{"formula": "Ga3AlAs4", "sg": "P3m1", "case": "(11-20) surface, 6.0 Å film", "xc": "HSE06@PBE", "theoretical minimum direct band gap [eV]": 1.569, "lab value": "Ga0.75Al0.25As (alloy, F-43m): band gap = 1.81 eV (film, 300 K, direct, reflectivity)"}